Formula  Symmetry  System  Method  Remark  Result  lab value
chalcopyrite silver aluminum sulfide  -  -  HSE06  doubtful: two programs disagree under PBEsol  mean nearest-neighbour distance 2.338 Å; c lattice constant 10.38 Å  a = 5.707, c = 10.28 Å (chalcopyrite, 298 K)
PtSnO  No. 29  -  r2SCAN  -  m_e* 0.27 mₑ  -
Yb2Eu2Bi2O  No. 139  1 + 1 superlattice  r2SCAN  4f levels left out  theoretical E_gap 0.00 eV  -
CdHgO2  No. 51  1 + 1 superlattice  HSE06+D3(BJ)  -  average DOS within approximately ±0.4 eV of the Fermi level 0.057 states/eV per atom  -
TiNiPt2Al2  No. 38  -  PET-OMat-S (machine-learned potential)  -  enthalpy of formation -0.77 eV atom⁻¹  -
Cu2C2N2SeS  Pm  1 + 1 superlattice  HSE06  -  D_calc 3.140 g/cm³; mean nearest-neighbour distance 1.496 Å; lattice constant a 5.995 Å; unit-cell parameter b 3.997 Å; c lattice constant 6.933 Å; lattice parameter β (conventional cell) 112.5 °  -
ZrTiSe2S2  No. 10  2 + 2 superlattice  r2SCAN+D3(BJ)  -  enthalpy of formation -1.56 eV atom⁻¹  -
1T-VTe2  P-3m1  -  BEEF-vdW  -  average DOS within approximately ±0.4 eV of the Fermi level 0.848 states/eV per atom; near-E_F spin polarization 62.46 %; highest spin moment of any atom 1.333 Bohr magnetons  -
LaScAg2Cd2P4  No. 156  2 + 2 superlattice  r2SCAN  -  enthalpy of formation -0.71 eV atom⁻¹  -
tantalum diselenide  -  two-dimensional structure, two layers, parallel, Se over a deeper Se  r2SCAN+D3(BJ)  -  lattice constant a 3.488 Å; mean nearest-neighbour distance 2.591 Å; z_max − z_min of the atomic positions 9.545 Å; distance between the centres of the two layers 6.280 Å  -
NbMoW6  No. 47  1 + 1 superlattice  PET-OMat-S (machine-learned potential)  -  Voigt–Reuss–Hill shear modulus 121.7 GPa; Young's modulus (Voigt–Reuss–Hill average) 317.8 GPa; Poisson's ratio (Hill) 0.306; polycrystalline P-wave velocity 5.150 km/s; aggregate shear-wave velocity V_S 2.724 km/s; Debye temperature Θ_D from the average sound velocity 357.2 K  -
BaSrCaMg  No. 6  2 + 2 superlattice  r2SCAN  -  Debye temperature Θ_D from the average sound velocity 156.8 K  -
Pb2Sb2O4ICl  Amm2  -  HSE06  -  m_e* 0.46 mₑ  -
MnRh5  Cmmm  -  BEEF-vdW  -  average DOS within approximately ±0.4 eV of the Fermi level 1.208 states/eV per atom; near-E_F spin polarization 25.73 %; highest spin moment of any atom 2.883 Bohr magnetons  -
Sc4SnGeS2  No. 10  1 + 1 superlattice  r2SCAN  doubtful: it includes the strain energy of another functional's geometry  enthalpy of formation -1.36 eV atom⁻¹  -
Ba4Cu3Ag3  No. 10  1 + 1 superlattice  r2SCAN  -  mean atomic volume 31.3 Å³ per atom  -
MnFeAl4  No. 123  -  r2SCAN  doubtful  C11 83.12 GPa; C12 91.38 GPa; C13 86.82 GPa; C33 175.0 GPa; C44 165.0 GPa  -
Rh2SnSiS2  No. 2  4 + 4 superlattice  MACE-MPA-0 (machine-learned potential)  -  Voigt–Reuss–Hill shear modulus 50.09 GPa; Young's modulus (Voigt–Reuss–Hill average) 131.7 GPa; Poisson's ratio (Hill) 0.315; polycrystalline P-wave velocity 5.317 km/s; aggregate shear-wave velocity V_S 2.765 km/s; Debye temperature Θ_D from the average sound velocity 354.1 K  -
BaHgO2  R-3m  -  SevenNet-l3i5 (machine-learned potential)  -  enthalpy of formation -1.63 eV atom⁻¹  -
hexagonal Gd2O3  P-3m1  -  r2SCANh  -  magnetic moment per atom 2.80 μ_B/atom  -
Po3AsP  No. 10  1 + 1 superlattice  r2SCAN+D3(BJ)  -  enthalpy of formation 0.18 eV atom⁻¹  -
CsAg2IBrCl  No. 59  2 + 2 superlattice  r2SCAN  -  mean atomic volume 35.9 Å³ per atom  -
A15 V3Sn  -  -  PBEsol  -  enthalpy of formation -0.11 eV atom⁻¹  formation enthalpy -0.173 eV/atom (cubic, 298 K)
PdPtTe2  No. 187  4 + 4 superlattice  r2SCAN  -  D_calc 10.59 g/cm³; mean nearest-neighbour distance 2.806 Å; lattice constant a 4.204 Å; c lattice constant 22.82 Å; average bond length from Pt to its 8 closest atoms 2.819 Å; average bond length from Pd to its 8 closest atoms 2.830 Å  -